Relaxed structures from a DFT study of AlCl2 adsorbed on Al/Ru-terminated RuAl(110)

They can include metastable forms and reference structures, such as a clean host or a free molecule. Learned potentials proposed many of the starting structures, and made any amorphous part.

A slab (Al33Cl2Ru32), relaxed in rev-vdW-DF2 with the first 32 atoms held:
67
Lattice="10.3674 0 0 -3.4558 9.7744 0 0 0 22.5" pbc="T T F"
Ru 0.864 1.222 6
Al 3.456 1.222 6
Ru 6.048 1.222 6
Al 8.639 1.222 6
Al 0 3.665 6
Ru 2.592 3.665 6
Al 5.184 3.665 6
Ru 7.776 3.665 6
Ru -0.864 6.109 6
Al 1.728 6.109 6
Ru 4.32 6.109 6
Al 6.912 6.109 6
Al -1.728 8.553 6
Ru 0.864 8.553 6
Al 3.456 8.553 6
Ru 6.048 8.553 6
Al 0 0 8.116
Ru 2.592 0 8.116
Al 5.184 0 8.116
Ru 7.776 0 8.116
Ru -0.864 2.444 8.116
Al 1.728 2.444 8.116
Ru 4.32 2.444 8.116
Al 6.912 2.444 8.116
Al -1.728 4.887 8.116
Ru 0.864 4.887 8.116
Al 3.456 4.887 8.116
Ru 6.048 4.887 8.116
Ru -2.592 7.331 8.116
Al 0 7.331 8.116
Ru 2.592 7.331 8.116
Al 5.184 7.331 8.116
Ru 0.869 1.218 10.217
Ru 6.052 1.223 10.21
Al 8.644 1.215 10.217
Al -0.001 3.668 10.205
Ru 2.596 3.673 10.214
Al 5.194 3.678 10.166
Ru 7.78 3.658 10.212
Ru -0.877 6.112 10.207
Al 1.719 6.112 10.216
Ru 4.313 6.11 10.207
Al 6.903 6.096 10.215
Ru 6.054 8.541 10.21
Al -1.72 8.57 10.231
Ru 0.862 8.562 10.218
Al 3.459 8.553 10.202
Al 3.442 1.21 10.268
Al 5.167 0.039 12.314
Al 10.335 0.006 12.331
Ru -0.85 2.458 12.298
Al 1.742 2.452 12.29
Ru 4.368 2.499 12.334
Ru 6.007 4.822 12.295
Ru 0.826 4.887 12.3
Al 8.601 4.888 12.346
Al 0.016 7.319 12.317
Al 5.199 7.287 12.341
Ru 7.766 7.317 12.283
Ru 2.603 7.358 12.291
Ru 4.311 9.736 12.3
Al 6.952 2.405 12.36
Al 3.412 4.915 12.354
Ru -0.925 9.738 12.451
Al 3.474 1.599 14.399
Cl -0.645 9.31 14.959
Cl 3.285 2.758 16.166

A slab (Al33Cl2Ru32), relaxed in rev-vdW-DF2 with the first 32 atoms held:
67
Lattice="10.3674 0 0 -3.4558 9.7744 0 0 0 22.5" pbc="T T F"
Ru 0.864 1.222 6
Al 3.456 1.222 6
Ru 6.048 1.222 6
Al 8.639 1.222 6
Al 0 3.665 6
Ru 2.592 3.665 6
Al 5.184 3.665 6
Ru 7.776 3.665 6
Ru -0.864 6.109 6
Al 1.728 6.109 6
Ru 4.32 6.109 6
Al 6.912 6.109 6
Al -1.728 8.553 6
Ru 0.864 8.553 6
Al 3.456 8.553 6
Ru 6.048 8.553 6
Al 0 0 8.116
Ru 2.592 0 8.116
Al 5.184 0 8.116
Ru 7.776 0 8.116
Ru -0.864 2.444 8.116
Al 1.728 2.444 8.116
Ru 4.32 2.444 8.116
Al 6.912 2.444 8.116
Al -1.728 4.887 8.116
Ru 0.864 4.887 8.116
Al 3.456 4.887 8.116
Ru 6.048 4.887 8.116
Ru -2.592 7.331 8.116
Al 0 7.331 8.116
Ru 2.592 7.331 8.116
Al 5.184 7.331 8.116
Ru 0.851 1.224 10.21
Al 3.447 1.224 10.217
Ru 6.039 1.224 10.212
Al 8.63 1.21 10.214
Al 0.014 3.679 10.231
Ru 2.587 3.67 10.218
Al 5.186 3.666 10.205
Ru 7.782 3.654 10.207
Ru -0.854 6.111 10.218
Ru 4.325 6.116 10.214
Al 6.918 6.102 10.216
Ru 6.051 8.547 10.208
Al -1.729 8.556 10.201
Ru 0.864 8.558 10.21
Al 3.463 8.566 10.166
Al 1.722 6.092 10.268
Al 10.32 0 12.341
Al 1.744 2.415 12.331
Al 6.924 2.408 12.346
Ru 9.492 2.43 12.283
Ru 4.329 2.462 12.298
Al 3.458 4.904 12.29
Ru 6.06 4.852 12.3
Al 8.623 4.9 12.316
Al 0.043 7.328 12.314
Ru -2.57 7.351 12.291
Ru 2.628 7.395 12.335
Ru 4.271 9.715 12.295
Ru -0.899 9.753 12.3
Al 5.133 0.025 12.361
Al 5.224 7.299 12.355
Ru 0.85 4.818 12.451
Al 2.08 6.253 14.401
Cl 0.347 4.947 14.954
Cl 3.24 6.437 16.168

A slab (Al33Cl2Ru32), relaxed in rev-vdW-DF2 with the first 32 atoms held:
67
Lattice="10.3674 0 0 -3.4558 9.7744 0 0 0 22.5" pbc="T T F"
Ru 0.864 1.222 6
Al 3.456 1.222 6
Ru 6.048 1.222 6
Al 8.639 1.222 6
Al 0 3.665 6
Ru 2.592 3.665 6
Al 5.184 3.665 6
Ru 7.776 3.665 6
Ru -0.864 6.109 6
Al 1.728 6.109 6
Ru 4.32 6.109 6
Al 6.912 6.109 6
Al -1.728 8.553 6
Ru 0.864 8.553 6
Al 3.456 8.553 6
Ru 6.048 8.553 6
Al 0 0 8.116
Ru 2.592 0 8.116
Al 5.184 0 8.116
Ru 7.776 0 8.116
Ru -0.864 2.444 8.116
Al 1.728 2.444 8.116
Ru 4.32 2.444 8.116
Al 6.912 2.444 8.116
Al -1.728 4.887 8.116
Ru 0.864 4.887 8.116
Al 3.456 4.887 8.116
Ru 6.048 4.887 8.116
Ru -2.592 7.331 8.116
Al 0 7.331 8.116
Ru 2.592 7.331 8.116
Al 5.184 7.331 8.116
Ru 0.859 1.216 10.214
Ru 6.038 1.22 10.217
Al 8.633 1.229 10.216
Al -0.003 3.665 10.205
Ru 2.597 3.661 10.218
Al 5.17 3.653 10.231
Ru 7.769 3.677 10.207
Ru -0.855 6.107 10.212
Al 1.736 6.106 10.217
Ru 4.332 6.107 10.21
Al 6.921 6.121 10.214
Al -1.736 8.54 10.166
Ru 0.864 8.548 10.21
Al 3.457 8.549 10.202
Ru 6.045 8.558 10.207
Al 3.462 1.239 10.268
Al 5.142 0.003 12.313
Al 1.726 2.427 12.291
Al 6.928 2.432 12.315
Ru -0.876 2.479 12.3
Ru 0.854 4.87 12.298
Al 3.439 4.915 12.331
Ru 6.057 4.901 12.283
Al 8.625 4.923 12.346
Al 5.23 7.332 12.342
Ru -2.544 7.391 12.295
Ru 2.625 7.351 12.3
Ru -0.899 9.711 12.335
Ru 4.298 9.755 12.291
Al 10.327 0.032 12.355
Al 0.05 7.307 12.361
Ru 4.335 2.513 12.451
Al 3.107 1.075 14.402
Cl 4.837 2.385 14.953
Cl 1.95 0.888 16.169

A slab (Al33Cl2Ru32), relaxed in rev-vdW-DF2 with the first 32 atoms held:
67
Lattice="10.3674 0 0 -3.4558 9.7744 0 0 0 22.5" pbc="T T F"
Ru 0.864 1.222 6
Al 3.456 1.222 6
Ru 6.048 1.222 6
Al 8.639 1.222 6
Al 0 3.665 6
Ru 2.592 3.665 6
Al 5.184 3.665 6
Ru 7.776 3.665 6
Ru -0.864 6.109 6
Al 1.728 6.109 6
Ru 4.32 6.109 6
Al 6.912 6.109 6
Al -1.728 8.553 6
Ru 0.864 8.553 6
Al 3.456 8.553 6
Ru 6.048 8.553 6
Al 0 0 8.116
Ru 2.592 0 8.116
Al 5.184 0 8.116
Ru 7.776 0 8.116
Ru -0.864 2.444 8.116
Al 1.728 2.444 8.116
Ru 4.32 2.444 8.116
Al 6.912 2.444 8.116
Al -1.728 4.887 8.116
Ru 0.864 4.887 8.116
Al 3.456 4.887 8.116
Ru 6.048 4.887 8.116
Ru -2.592 7.331 8.116
Al 0 7.331 8.116
Ru 2.592 7.331 8.116
Al 5.184 7.331 8.116
Ru 0.86 1.236 10.2
Al 3.452 1.206 10.213
Ru 6.047 1.222 10.223
Al 8.623 1.209 10.235
Al 0.008 3.672 10.209
Ru 2.602 3.658 10.215
Al 5.197 3.674 10.213
Ru 7.788 3.659 10.215
Ru -0.861 6.107 10.222
Al 1.724 6.099 10.209
Ru 4.305 6.107 10.2
Al 6.902 6.093 10.21
Ru 0.874 8.543 10.215
Al -1.716 8.566 10.21
Al 3.462 8.573 10.235
Ru 6.043 8.556 10.2
Al 0.012 0.005 12.276
Ru 2.597 0.01 12.328
Al 1.736 2.439 12.348
Ru 4.325 2.439 12.284
Al 6.918 2.449 12.34
Ru -0.851 2.466 12.284
Ru 0.866 4.886 12.304
Al 3.463 4.881 12.347
Ru 6.04 4.88 12.328
Ru 2.575 7.31 12.284
Al 5.182 7.318 12.275
Ru 7.754 7.346 12.331
Al 1.726 9.767 12.34
Ru 7.765 0.008 12.4
Al 8.624 4.908 12.358
Al -0.025 7.339 12.358
Al 6.989 7.877 14.535
Cl 5.104 9.219 14.772
Cl 7.569 7.451 16.52
